| formula | symmetry | case | theory | result |
|---|---|---|---|---|
| NiRu₂Al₃(110) | Cmmm | spin-restricted | r2SCAN | work function 4.3 eV |
| BaGa4O7 | C2/c | - | r2SCAN | bulk modulus 96 GPa |
| BaSr2In6O12 | P-6 | - | HSE06 | computed least direct gap 3.56 eV; computed band gap with spin-orbit coupling 3.45 eV |
| La₇MnTa₈O₈N₁₆(201) | P1 | - | r2SCAN | surface energy 1.5 J/m2 |
| Ti₃GaH | Pm3̄m | - | r2SCAN | shear modulus 67 GPa; Young's modulus 172 GPa |
| LuNi₄B(112̄2) | P6/mmm | spin-restricted | RPBE | work function 4.0 eV |
| ZnSnN₂(112̄0) | P3m1 | - | HSE06, as a correction to r2SCAN+rVV10 | ionisation energy by HSE06 4.82 eV; electron affinity by HSE06 2.83 eV |
| YNiAl₅ | P4/mmm | - | r2SCAN | volume 17 Å³/atom |